Computed values

Al substituting for Nb in 2H-NbSe2 (P63/mmc) (1 in 8) was studied in rVV10 (remark: doubtful: the cells may differ in a second way, such as a distortion that only some of them made, so their differences needn't come from the stated change), where its density of states within about 0.4 eV of the Fermi level equals 0.695 states/eV per atom.
Within PBEsol, the YSc2CuAl3Ge2(010) surface (Amm2) (11.8 Å film) is found to have a surface energy of 1.33 J/m2.
Within r2SCAN, the point defect Si_Ga (site 3 of 6) in Ga3N2As (P3m1) (1 in 18) is found to have a lattice constant a of 3.454 Å, a lattice constant c of 17.02 Å, a mean distance from the doped site to its 4 nearest neighbours of 1.829 Å and a change in volume per atom of -0.029 %.
V4Mo5 (C2/m) was studied in PBEsol, where its formation energy equals -0.13 eV/atom.
The neutral point defect V_Ga in CsGaH4 (Pnma) (48-atom cell, from the pure elements) was studied in PBEsol, where its formation energy equals 1.53 eV.
Within BEEF-vdW, a (001) film of Ag2In (about 12 Å thick ({0001} on the underlying hexagonal axes), with Ga for the outermost In) is found to have a density of states within about 0.2 eV of the Fermi level of 0.262 states/eV per atom.
The neutral point defect V_Hf (site 4 of 5) in Hf5ZrN4O6 (Cm) (32-atom cell, from the pure elements) was studied in PBEsol, where its formation energy equals 13.69 eV.
the inverse Heusler Fe2CoAl(110) surface (4.0 Å film) was studied in PBEsol+DMFT, where its largest lasting moment of a d shell in the paramagnet equals 2.186 μB and its largest instantaneous moment of a d shell equals 2.548 μB.